Computed values

According to r2SCAN+SOC, YLu (P-3m1, trigonal) (periodic 4/4 multilayer) has a volume of 31 Å³/atom. At the SG4 level, Zn2Hg4TeSSe4 (Cm, monoclinic) (periodic 2/2 multilayer) shows a volume of 27 Å³/atom. According to DFT-PBEsol, Cs2KCu3AsP (R3m) has a volume of 28 Å³/atom. At the MACE-MPA-0 (machine-learned potential) level, NdPt2Si2 (I4/mmm, tetragonal) shows a volume of 18 Å³/atom.